When Rb4NaPu3O12 (C2/m, #12) is calculated with r²SCAN+U, the ΔHf is -2.4 eV per atom.
We ran r²SCAN on Sr4In3Sn (Pmm2, #25) and found that its ΔHf is -0.6 eV per atom.
When ScFe4Ga (F-43m) is calculated with r²SCAN, the ΔHf is -0.1 eV per atom.
We ran r²SCAN on La5Zn4Ge (P4/mmm, #123) and found that its ΔHf is -0.4 eV per atom.